Simulation summary

| Crystal | Case | Method | Remark | ΔE<sub>a</sub>,app (covered − clean), with gas-phase reference states [eV] |
|---|---|---|---|---|
| reaction RuO(EtCp)* → Ru(EtCp)* + O* on Ru(10-15) precovered with 11.8 O per nm² | in-plane cell area 1.35 nm² | rev-vdW-DF2 | this method missed its lab check on clean surfaces' barriers; the layer rearranges into a higher form than its reference, and a lower one may exist; the search may have missed a lower arrangement of the layer; it binds differently on the clean surface | 3.34 |
| the reaction Ni(dmap)2* → Ni(CH3N(CH3)CH2C(CH3)O)(dmap)* + H* on Al/Ni-terminated NiAl(110) precovered with 12.2 Al per nm² | 1.64 nm² cell, dmap: 1-dimethylamino-2-propoxide | optB88-vdW//rev-vdW-DF2 | the same calculation in rev-vdW-DF2 missed its lab check on clean surfaces' barriers; the clean surface was searched harder than the layer; only an estimate, as no saddle converged; further bonds break past the saddle | -0.17 |
| reaction AlH3(N(CH3)3)* → AlH2(N(CH3)3)* + H* on Al-terminated θ-CuAl2(001) precovered with 2.2 hfac per nm² | 1.83 nm² cell, hfac: hexafluoroacetylacetonate | rev-vdW-DF2 | this method missed its lab check on clean surfaces' barriers; the layer has a lower arrangement that the search missed; counts from the reactant's rearranged layer; the top may be too high, as its layer is in a higher form than the reactant's; the search may have missed a lower arrangement of the layer; the clean surface's cell may differ in width | -0.39 |
| reaction Ir(C2H4)2(acac)* → Ir(C2H4)2* + acac* on Ir(211) precovered with 7.7 CO per nm² | 1.82 nm² cell, acac: acetylacetonate | optB88-vdW//rev-vdW-DF2 | the same calculation in rev-vdW-DF2 missed its lab check on clean surfaces' barriers; the barrier may be too high, as the path starts above the reactants' lowest state; DFT didn't follow the whole path; it binds differently on the clean surface | 2.55 |
| H<sub>2</sub>O(ads) → OH(ads) + H(ads) on acetylacetonate-covered Rh(211) (1.7 ligands/nm²) | 1.78 nm² cell, acac: acetylacetonate | rev-vdW-DF2 | this method missed its lab check on clean surfaces' barriers; the clean surface's cell may differ in width | 0.04 |
| surface reaction SiH<sub>2</sub>I<sub>2</sub>* → SiHI<sub>2</sub>* + H* on silicon-terminated tetragonal MoSi<sub>2</sub>(112) precovered with 4.0 PF<sub>3</sub>/nm² | in-plane cell area 1.24 nm² | optB88-vdW//rev-vdW-DF2 | the same calculation in rev-vdW-DF2 missed its lab check on clean surfaces' barriers; the layer has a lower arrangement that the search missed; the surface itself rearranges; the layer rearranges into a lower form than its reference; the search may have missed a lower arrangement of the layer; the clean surface was searched harder than the layer; only an estimate, as no saddle converged | 0.97 |
| the reaction Al(CH3)3* → Al(CH3)2* + CH3* on Al/Rh-terminated RhAl(110) precovered with 7.9 CH3 per nm² | 1.01 nm² cell | r2SCAN+rVV10//rev-vdW-DF2 | the same calculation in rev-vdW-DF2 missed its lab check on clean surfaces' barriers; the barrier may be too high, as the path starts above the reactants' lowest state; it binds differently on the clean surface; the clean surface's value is doubtful | 2.16 |
| the reaction SiH4* → SiH3* + H* on Ru/Si-terminated CsCl-type RuSi(110) precovered with 8.2 Cl per nm² | 0.97 nm² cell | r2SCAN+rVV10//rev-vdW-DF2 | the same calculation in rev-vdW-DF2 missed its lab check on clean surfaces' barriers; the layer has a lower arrangement that the search missed; the surface itself rearranges; the layer rearranges into a higher form than its reference, and a lower one may exist; the search may have missed a lower arrangement of the layer | 1.10 |
| Cl elimination from adsorbed IrCl(CO)<sub>3</sub> to adsorbed Ir(CO)<sub>3</sub> on Si-terminated IrSi(011) (lattice axes b < a < c) carrying 7.6 I/nm² | in-plane cell area 1.57 nm² | rev-vdW-DF2 | this method missed its lab check on clean surfaces' barriers; the saddle has no imaginary mode on a rigid slab; the layer rearranges into a higher form than its reference, and a lower one may exist; it binds differently on the clean surface | 4.32 |
| reaction Co(iPr-amd)2* → Co(CH3CH(CH2)NC(CH3)NCH(CH3)CH3)(iPr-amd)* + H* on Co/Si-terminated CoSi(100) precovered with 5.1 Cl per nm² | 1.56 nm² cell, iPr-amd: N,N'-diisopropylacetamidinate | r2SCAN+rVV10//rev-vdW-DF2 | the same calculation in rev-vdW-DF2 missed its lab check on clean surfaces' barriers; the surface itself rearranges; the energy of spin polarization is rev-vdW-DF2's; the layer rearranges into a higher form than its reference, and a lower one may exist; the clean surface was searched harder than the layer; the slab's lower magnetic state isn't used; may be off by tenths of an eV, from the treatment of spin; may be bound too weakly, as this method favours another spin; it binds differently on the clean surface | 3.66 |
| the reaction Ti(N(CH3)2)2Cl2* → Ti(CH3NCH2)(N(CH3)2)Cl2* + H* on Al-terminated γ-TiAl(110) precovered with 7.3 Cl per nm² | 1.37 nm² cell | optB88-vdW//rev-vdW-DF2 | the same calculation in rev-vdW-DF2 missed its lab check on clean surfaces' barriers; the layer has a lower arrangement that the search missed; the barrier may be too high, as the path starts above the reactants' lowest state; the surface itself rearranges; counts from the reactant's rearranged layer; the top may be too high, as its layer is in a higher form than the reactant's; the search may have missed a lower arrangement of the layer; may include a further rebuilding of the surface; the layer is metastable; the barrier may be too low, as DFT didn't follow the whole path; it binds differently on the clean surface | 0.99 |
| Langmuir–Hinshelwood step H<sub>2</sub>* + I* → HI* + H* on I-precovered (6.0 I per nm²) Al/Sc-terminated Al<sub>3</sub>Sc(111) | in-plane cell area 1.16 nm² | optB88-vdW//rev-vdW-DF2 | the same calculation in rev-vdW-DF2 missed its lab check on clean surfaces' barriers; the barrier may be too high, as the path starts above the reactants' lowest state; it binds differently on the clean surface | 0.57 |
| reaction Al(C<sub>2</sub>H<sub>5</sub>)<sub>3</sub>* → Al(C<sub>2</sub>H<sub>5</sub>)<sub>2</sub>* + C<sub>2</sub>H<sub>5</sub>* on Al-terminated RuAl(100) whose surface already holds 7.4 CO per nm² | in-plane cell area 1.07 nm² | r2SCAN+rVV10//rev-vdW-DF2 | the same calculation in rev-vdW-DF2 missed its lab check on clean surfaces' barriers; the barrier may be too high, as the path starts above the reactants' lowest state; the surface itself rearranges; the layer rearranges into a higher form than its reference, and a lower one may exist; an earlier saddle may be higher; it binds differently on the clean surface | 0.10 |
| reaction SiHCl3* → SiCl3* + H* on Si-terminated MnP-type RhSi(011) (axes b < a < c) precovered with 3.8 PF3 per nm² | in-plane cell area 1.58 nm² | RPBE//rev-vdW-DF2 | it binds differently on the clean surface | 1.06 |
| the reaction Ni(CH2CHCH2)(Cp)* → Ni(Cp)* + CH2CHCH2* on Ni/Si-terminated NiSi(111) precovered with 1.7 CH2CHCH2 per nm² | 1.16 nm² cell | rev-vdW-DF2 | this method missed its lab check on clean surfaces' barriers; only an estimate, as no saddle converged; it binds differently on the clean surface | 0.03 |
| reaction Mo(CH2CHCH2)Cp(CO)2* → MoCp(CO)2* + CH2CHCH2* on Mo(110) precovered with 9.1 CO per nm² | in-plane cell area 1.75 nm² | rev-vdW-DF2 | this method missed its lab check on clean surfaces' barriers; the barrier may be far too high, as the path may not begin at the reactant's lowest pose; the clean surface's value is doubtful | 3.18 |